First-principles data

Task: estimate the r2SCAN meta-GGA result for a neutral V_{Sn} center in tetragonal SnNiSrGe2 (#107) (25-atom cell).
Answer: mean outward relaxation of the nearest neighbours around the defect -0.016 Å and maximum host-atom displacement 0.222 Å

Task: estimate the SevenNet-0 (machine-learned potential) result for a neutral Al_{Ga} center (site 1 of 3) in monoclinic Al3Ga3N5P (#8) (36-atom cell, from the pure elements).
Answer: formation enthalpy -1.6 eV

Q: What does r2SCAN meta-GGA give for a neutral Nb_{i} center in trigonal Nb2HfK3O9 (#164) (30-atom cell)?
A: The electronic density of states near the Fermi level (within about 0.4 eV) is 0.221 states/eV per atom.

Task: estimate the PBEsol+DMFT result for hexagonal rubidium manganese tribromide (#194) (remark: not the ground state).
Answer: calculated bandgap 4.1 eV

Q: What does HSE06 hybrid DFT give for the (11-20) surface plane of trigonal Al2NbHf3C2 (#156) (8.0 Å film)?
A: The electronic density of states near the Fermi level (within about 0.2 eV) is 0.397 states/eV per atom.

Q: What does r2SCAN meta-GGA give for the (101) surface plane of tetragonal Al3NiRu2 (#123) (8.4 Å film)?
A: The surface energy γ is 2.7 J/m².

Task: estimate the HSE06 hybrid DFT result for Si substituting for Al in SrAl2P2 (P63/mmc) (1 in 12) (remark: doubtful).
Answer: calculated widest DOS gap near the Fermi level EF 0.370 eV, total magnetic moment per cell 0.500 μB and maximum local spin moment 0.023 μB

Task: estimate the r2SCAN meta-GGA result for a neutral Mg vacancy in Mg3In (P63/mmc) (24-atom cell).
Answer: electronic density of states near the Fermi level (within about 0.4 eV) 0.375 states/eV per atom